Simulation summary

With a mean-field microkinetic model on r2SCAN+rVV10//rev-vdW-DF2 (worse than guessing on published processes), we obtain for thermal (plasma-free) ALD of Ir on Ir(211), Ir(CH2CHCH2)3 + O2 chemistry (doses: 10 Pa for 2 s then 100 Pa for 10 s, with 5 s purges) (remark: this model missed its lab check; every site acts as a step edge in the model; the precursor already loosens a ligand as it lands; the model has no sink for the precursor's carbon, so any that stays limits growth; unlimited, CVD-like growth from an endless supply of gas, with solid C favoured; may be a numerical spike) a net Ir growth per cycle at 300 °C of 53 atoms/nm².